Computed values

Task: estimate the SCAN+rVV10 result for LiTa3O8 in Cm.
Answer: ΔE$_{f}$ -2.99 eV per atom

Task: estimate the optB86b-vdW result for orthorhombic Ta$_{2}$Al$_{5}$Co in Cmmm (remark: not the ground state).
Answer: computed energy band gap 0.00 eV

Q: What does SevenNet-0 (machine-learned potential) give for RbCsZn2P2 in P-3m1?
A: The C$_{44}$ is 10.70 GPa, the Poisson's ratio ν$_{H}$ in the Hill approximation is 0.278, the v$_{L}$ (polycrystal) is 3.540 km/s, the polycrystalline transverse sound velocity is 1.963 km/s and the elastic Debye temperature θ$_{D}$ is 215.4 K.

Task: estimate the HISS result for monoclinic RbCdIrBr$_{4}$Cl$_{2}$ in C2.
Answer: effective mass of electrons 1.92 m_e